Simulation summary

- clean β-Si$_{3}$N$_{4}$(0001) surface, C atom (bonded to 2 F and C, and to Si of the surface) of intact adsorbed hexafluorobutadiene, θ = 0.67 nm⁻²: r²SCAN ΔSCF on r²SCAN+rVV10 geometries (remark: not checked against measurements; the surface is metastable, as it has a lower form; at best metastable, as a reacted form is lower) core-level C 1s binding-energy shift (relative to C bonded to 2 F and C in gaseous C4F6) -1.88 eV, initial-state part of the C 1s shift (relative to C bonded to 2 F and C in gaseous C4F6) -0.58 eV, final-state (screening) part of the C 1s shift (relative to C bonded to 2 F and C in gaseous C4F6) -1.30 eV
- clean (110) surface of tungsten, C atom (bonded to 3 H and N; one of 8 alike) of intact adsorbed Hf(NMe2)4, θ = 0.88 nm⁻²: r²SCAN ΔSCF on r²SCAN+rVV10 geometries (remark: not checked against measurements; at best metastable, as a reacted form is lower; the hole is probably overscreened in this small cell; a charge-transfer final state, so the main line may lie higher) core-level C 1s binding-energy shift (relative to C bonded to 3 H and N in gaseous Hf(NMe2)4, a mean over 8 such atoms, after adding the adsorbate-free surface's work function) 0.49 eV, final-state (screening) part of the C 1s shift (relative to C bonded to 3 H and N in gaseous Hf(NMe2)4, a mean over 8 such atoms, after adding the adsorbate-free surface's work function) -1.45 eV
- hydroxylated monoclinic HfO$_{2}$ (-111) facet with 2.3 terminal OH and 2.3 μ-OH groups per nm², C atom (bonded to N and 3 C; one of 2 alike) of intact adsorbed Mo(NtBu)2(NMe2)2, θ = 0.57 nm⁻²: r²SCAN ΔSCF on r²SCAN+rVV10 geometries (remark: not checked against measurements) core-level C 1s binding-energy shift (relative to C bonded to N and 3 C in gaseous Mo(NtBu)2(NMe2)2) -0.05 eV, initial-state part of the C 1s shift (relative to C bonded to N and 3 C in gaseous Mo(NtBu)2(NMe2)2) 0.75 eV, final-state (screening) part of the C 1s shift (relative to C bonded to N and 3 C in gaseous Mo(NtBu)2(NMe2)2) -0.80 eV
- 4H-SiC in P63mc, B on Si's site next to C on Si's site, 4H polytype, charge +1, on the Si site with 4 C at 1.88 to 1.89 Å, atom: C with 4 C at 1.50 to 1.86 Å, part of the defect: PBEsol ΔSCF on r²SCAN geometries (remark: such values missed their lab check) core-level C 1s binding-energy shift (relative to the mean over C's sites in the perfect crystal) 3.75 eV
- clean (111) surface of iridium, C atom (bonded to 3 H and C; one of 2 alike) of intact adsorbed iPrOH, θ = 0.98 nm⁻²: RPBE ΔSCF on r²SCAN+rVV10 geometries (remark: not checked against measurements) core-level C 1s binding-energy shift (relative to C bonded to 3 H and C in gaseous iPrOH, a mean over 2 such atoms, after adding the adsorbate-free surface's work function) -0.84 eV
- amorphous SiO$_{2}$ surface with OH at an areal density of 4.1 nm⁻², C atom (in C4H11O2Si; bonded to 3 H and O) of the adsorbed product of the step O-Si(nPr)(OMe)2* + H2O → O-Si(nPr)(OH)(OMe)* + MeOH (earlier: Si(nPr)(OMe)3 binds at O-H and loses OMe as MeOH), θ = 0.69 nm⁻²: r²SCAN ΔSCF on r²SCAN+rVV10 geometries (remark: not checked against measurements; one small patch, and a learned potential made the glass; the surface is metastable, as it has a lower form; the product may have lower forms) core-level C 1s binding-energy shift (relative to C bonded to 3 H and O in gaseous Si(nPr)(OMe)3, a mean over 3 such atoms) -0.10 eV, initial-state part of the C 1s shift (relative to C bonded to 3 H and O in gaseous Si(nPr)(OMe)3, a mean over 3 such atoms) 0.41 eV, final-state (screening) part of the C 1s shift (relative to C bonded to 3 H and O in gaseous Si(nPr)(OMe)3, a mean over 3 such atoms) -0.51 eV
- bare, unpassivated (-111) surface of the monoclinic polymorph of ZrO$_{2}$, C atom (bonded to H and 2 C; one of 4 alike) of intact adsorbed benzotriazole, θ = 0.75 nm⁻²: HSE06 ΔSCF on r²SCAN+rVV10 geometries (remark: not checked against measurements) core-level C 1s binding-energy shift (relative to C bonded to H and 2 C in gaseous benzotriazole, a mean over 4 such atoms) 0.26 eV
- bare NiSi(010), in the setting Pnma, whose b is the shortest axis, C atom (bonded to 3 H and Al) of intact adsorbed AlMeCl2, coverage 0.89 per nm²: PBEsol ΔSCF on r²SCAN+rVV10 geometries (remark: not checked against measurements; the thin slab distorts; the surface is metastable, as it has a lower form; at best metastable, as a reacted form is lower; a charge-transfer final state, so the main line may lie higher) core-level C 1s binding-energy shift (relative to C bonded to 3 H and Al in gaseous AlMeCl2, after adding the adsorbate-free surface's work function) -2.12 eV
- Ru(0001) with one hcp-bound O atom per four top-layer Ru atoms (2×2 periodicity), C atom (bonded to O and 2 C; one of 2 alike) of intact adsorbed acetylacetone (enol), θ = 0.99 nm⁻²: RPBE ΔSCF on r²SCAN+rVV10 geometries (remark: not checked against measurements) core-level C 1s binding-energy shift (relative to C bonded to O and 2 C in gaseous Hacac, C-O 1.25 Å, C-C 1.43 to 1.50 Å, after adding the adsorbate-free surface's work function) -1.91 eV
- bare θ-TaN(0001), ending in Ta, C atom (in C2H5O; bonded to 2 H, O and C) of reacted EtOH (split into C2H5O (on Ta) and H (on Ta)), coverage 1.12 per nm²: RPBE ΔSCF on r²SCAN+rVV10 geometries (remark: not checked against measurements; the surface is metastable, as it has a lower form; other products may be lower) core-level C 1s binding-energy shift (relative to C bonded to 2 H, O and C in gaseous EtOH, after adding the adsorbate-free surface's work function) -0.86 eV
- Cl-terminated Si$_{0.5}$Ge$_{0.5}$(100)-(2×1) (one Cl per dimer atom), C atom (in C4H10AlO; bonded to H, O and 2 C) of reacted AlMe2(OiPr) (split into C4H10AlClO (with Cl from the slab, with no bond to the surface) and CH3 (on Ge)), θ = 0.82 nm⁻²: r²SCAN ΔSCF on r²SCAN+rVV10 geometries (remark: not checked against measurements; one random arrangement of the alloy; other products may be lower) core-level C 1s binding-energy shift (relative to C bonded to H, O and 2 C in gaseous AlMe2(OiPr)) -0.68 eV, initial-state part of the C 1s shift (relative to C bonded to H, O and 2 C in gaseous AlMe2(OiPr)) 0.46 eV, final-state (screening) part of the C 1s shift (relative to C bonded to H, O and 2 C in gaseous AlMe2(OiPr)) -1.14 eV
- clean TiN(100) surface, C atom (bonded to 3 H and B) of intact adsorbed BMe3, θ = 0.86 nm⁻²: PBEsol ΔSCF on r²SCAN+rVV10 geometries (remark: not checked against measurements; the hole is probably overscreened in this small cell) core-level C 1s binding-energy shift (relative to C bonded to 3 H and B in gaseous BMe3, after adding the adsorbate-free surface's work function) -2.41 eV
- bare AlN(10-10), C atom (in C6H18HfN3; bonded to 3 H and N; C-N 1.48 Å; one of 5 alike) of the adsorbed product of the step Hf(NMe2)4 → Hf(NMe2)3* + NMe2*, coverage 1.08 per nm²: HSE06 ΔSCF on r²SCAN+rVV10 geometries (remark: not checked against measurements; the product may have lower forms) core-level C 1s binding-energy shift (relative to C bonded to 3 H and N in gaseous Hf(NMe2)4, a mean over 8 such atoms) -0.09 eV
- hydroxylated α-Al$_{2}$O$_{3}$(0001) surface with 15.3 bridging OH groups per nm², C atom (in C4H10AlO2; bonded to H, O and 2 C) of the adsorbed product of the step O-AlMe(OiPr)* + H2O2 → O-Al(OMe)(OiPr)* + H2O (earlier: AlMe2(OiPr) monomer binds at O-H and loses Me as CH4), θ = 0.73 nm⁻²: HSE06 ΔSCF on r²SCAN+rVV10 geometries (remark: not checked against measurements; the product may have lower forms) core-level C 1s binding-energy shift (relative to C bonded to H, O and 2 C in gaseous AlMe2(OiPr)) -1.83 eV
- bare TiSi$_{2}$ (001) substrate (C54 phase), C atom (in C3H9Si; bonded to 3 H and Si; one of 2 alike) of reacted SiMe3F (split into C3H9Si (on Si and Ti) and F (on Ti)), θ = 0.64 nm⁻²: r²SCAN ΔSCF on r²SCAN+rVV10 geometries (remark: not checked against measurements; the thin slab distorts; the surface is metastable, as it has a lower form; other products may be lower) core-level C 1s binding-energy shift (relative to C bonded to 3 H and Si in gaseous SiMe3F, after adding the adsorbate-free surface's work function) -1.93 eV, initial-state part of the C 1s shift (relative to C bonded to 3 H and Si in gaseous SiMe3F, after adding the adsorbate-free surface's work function) 0.20 eV, final-state (screening) part of the C 1s shift (relative to C bonded to 3 H and Si in gaseous SiMe3F, after adding the adsorbate-free surface's work function) -2.13 eV
- clean Cu$_{2}$O(111) surface, C atom (bonded to 3 F and C; one of 2 alike) of intact adsorbed hexafluoroacetylacetone (enol), θ = 0.81 nm⁻²: r²SCAN ΔSCF on r²SCAN+rVV10 geometries (remark: not checked against measurements; another termination may be more stable; the surface is metastable, as it has a lower form; includes a rearrangement of the slab; at best metastable, as a reacted form is lower; less sure, as electrons probably drifted into a level that the hole pulls down) core-level C 1s binding-energy shift (relative to C bonded to 3 F and C in gaseous Hhfac, a mean over 2 such atoms) -2.11 eV, final-state (screening) part of the C 1s shift (relative to C bonded to 3 F and C in gaseous Hhfac, a mean over 2 such atoms) -1.62 eV
- bare Ge(100), with buckled dimers (p(2×2)), C atom (bonded to 3 H and N; one of 6 alike) of intact adsorbed HfCp(NMe2)3, coverage 0.78 per nm²: r²SCAN ΔSCF on r²SCAN+rVV10 geometries (remark: not checked against measurements; partly dissociated, with a bond stretched by over 18%) core-level C 1s binding-energy shift (relative to C bonded to 3 H and N in gaseous HfCp(NMe2)3) -0.23 eV, initial-state part of the C 1s shift (relative to C bonded to 3 H and N in gaseous HfCp(NMe2)3) 1.58 eV, final-state (screening) part of the C 1s shift (relative to C bonded to 3 H and N in gaseous HfCp(NMe2)3) -1.81 eV
- ZnO(10-10) (wurtzite), hydroxylated, with 3.0 terminal OH/nm², 3.0 bridging OH/nm² and 3.0 H$_{2}$O/nm², C atom (in C9H24HfN3; bonded to 2 H, N and C; one of 3 alike) of the adsorbed product of the step O-H* + Hf(NEtMe)4 → O-Hf(NEtMe)3* + HNEtMe, θ = 0.75 nm⁻²: HSE06 ΔSCF on r²SCAN+rVV10 geometries (remark: not checked against measurements; the product may have lower forms) core-level C 1s binding-energy shift (relative to C bonded to 2 H, N and C in gaseous Hf(NEtMe)4) -0.70 eV
- bare SnO$_{2}$ rutile (110) surface, C atom (in C9H17HfN2; bonded to 3 H and N; C-N 1.41 Å) of reacted HfCp(NMe2)3 (split into C9H17HfN2 (on O) and C2H6N (on Sn)), θ = 0.78 nm⁻²: HSE06 ΔSCF on r²SCAN+rVV10 geometries (remark: not checked against measurements; other products may be lower) core-level C 1s binding-energy shift (relative to C bonded to 3 H and N in gaseous HfCp(NMe2)3) 1.24 eV